According to LAK on r2SCAN geometries, an O atom (bonded to 3 In and 1 Ga at 2.06 to 2.30 Å) in low-density amorphous InGaZnO4 (5.24 g/cm³) (pristine structure from quench run 5) (remark: such values missed their lab check; a learned potential made the glass) has a NQCC C_Q for ¹⁷O of 2.34 MHz.